First-principles data

Crystal, Space group, System, Functional, Remark, M_tot per cell [μB], Largest local magnetic moment (spin contribution) [μB]
Al2 B2 Ca1 O7, No. 155, "Cd_{Al} center, on 1 of 8 sublattice sites", TASK, -, 0.995, 0.470
ordered Ga0.875Al0.125N, No. 156, "C_{N} center (site 6 of 8), x_C = 12.5%", r2SCAN+rVV10, "doubtful: the k-mesh, or the interpolation on it, may be too coarse", 0.254, 0.168
KCrSeTe, R3m, "neutral Te vacancy, 28-atom cell", TM, -, 23, 3.486
Cr3 Ga1 Mg2 S8, No. 166, "Mg_{Cr}^× center, 28-site supercell", GGA-PBEsol, not the ground state, 14, 2.718